Simulation summary

Within r²SCAN, CaSr2Te3 [P-3m1] is found to have a volume of 36.0 Å³/atom.
Within MS-PBEl, Al2CuNiRu2Ti2 [P-4m2] is found to have a density of states within about 0.2 eV of the Fermi level of 0.677 states/eV per atom.
Within rev-vdW-DF2, Nb2CN [Pmma] is found to have a density of states within about 0.2 eV of the Fermi level of 0.487 states/eV per atom.
Within PBEsol+DMFT, Ni4PtPdFe2B4 [Amm2] is found to have a largest lasting moment of a d shell in the paramagnet of 1.367 μB, a largest instantaneous moment of a d shell of 2.147 μB and a mass enhancement of the quasiparticles of 2.297.
B6N5As [Pmm2] was studied in PBEsol (remark: without LO-TO splitting), where its highest zone-center phonon frequency equals 1133 cm-1.
GaIn4AsSb4 [R3m] (external pressure of 6 GPa) was studied in BLYP, where its density of states within about 0.2 eV of the Fermi level equals 0.038 states/eV per atom.
Within PBEsol, ZnNa2GeCl6 [R3] is found to have a volume of 25.6 Å³/atom.
Sr2TlInBrCl5 [P1] was studied in PBEsol, where its shear modulus (Hill average) equals 5.79 GPa, its Young's modulus (Hill average) equals 15.81 GPa, its highest zone-centre vibration of the computed cell equals 223.0 cm⁻¹, its energy of mixing from Sr2TlInBr6 and Sr2TlInCl6 in the R3 structure equals 0.621 meV/atom, its Poisson's ratio (Hill average) equals 0.366 and its longitudinal speed of sound in a polycrystal equals 2.710 km/s.